Calculated properties

When Sr4PbSn (No. 11) is calculated with r²SCAN+rVV10, the formation energy from the elements is -0.74 eV/atom. When SrRh2Ga2 (Fddd) is calculated with r2SCAN, the formation energy from the elements is -0.77 eV/atom. When Ta3Re3Si2B (P-62m) is calculated with r2SCAN, the formation energy from the elements is -0.61 eV/atom. We ran r2SCAN on BaIn2 (No. 191) and found that its formation energy from the elements is -0.60 eV/atom. We ran r2SCAN on PaAu2Cd (No. 225) and found that its formation energy from the elements is -0.40 eV/atom. When LiCo2O4 (No. 10) is calculated with HSE06, the formation energy from the elements is -1.36 eV/atom. When CsPd5BiS2 (P4/mmm) is calculated with PBEsol, the formation energy from the elements is -0.50 eV/atom. When Ac2BeO4 (No. 14) is calculated with r2SCAN, the formation energy from the elements is -3.42 eV/atom. We ran r²SCAN+rVV10 on Sr3ZrBi5 (No. 193) and found that its formation energy from the elements is -0.77 eV/atom. When ordered Ba0.75Sr0.25O (No. 47) is calculated with r2SCAN, the formation energy from the elements is -2.79 eV/atom. When Ti2CP (No. 194) is calculated with r2SCAN, the formation energy from the elements is -1.13 eV/atom. When SrSnS2 (No. 6) is calculated with r2SCAN, the formation energy from the elements is -1.46 eV/atom. When Ti2V2BeC4 (P3m1) is calculated with r2SCAN, the formation energy from the elements is -0.67 eV/atom. Measurements on MoB2 (phase not stated) find a formation enthalpy of -23 kcal/mol (298 K). We ran r2SCAN on rhombohedral MoB2 and found that its formation energy from the elements is -0.45 eV/atom. We ran r2SCAN on Li2SrSiS4 (No. 121) and found that its formation energy from the elements is -1.58 eV/atom. When AgLuSe2 (No. 19) is calculated with r2SCAN, the formation energy from the elements is -1.35 eV/atom. We ran r2SCAN on Rb4WRe2O12 (No. 164) and found that its formation energy from the elements is -2.14 eV/atom. We ran PBE on YMg3Pd2 (No. 191) and found that its formation energy from the elements is -0.54 eV/atom. We ran r2SCAN on ordered MnAs0.25P0.75 (No. 6) and found that its formation energy from the elements is -0.49 eV/atom. We ran r2SCAN on Mg2ZnReN4 (No. 31) and found that its formation energy from the elements is -0.57 eV/atom. We ran PBEsol on Lu2OsAu (No. 225) and found that its formation energy from the elements is -0.51 eV/atom. Measurements on ZrBr3 (P63/mcm) find a formation enthalpy of -636 kJ/mol (hexagonal, 298 K). We ran r²SCAN+rVV10 on ZrBr3 (No. 193) and found that its formation energy from the elements is -1.58 eV/atom. When Zr4Re3 (No. 191) is calculated with r2SCAN, the formation energy from the elements is -0.29 eV/atom. We ran HSE06 on BeGaBO4 (No. 82) and found that its formation energy from the elements is -2.41 eV/atom.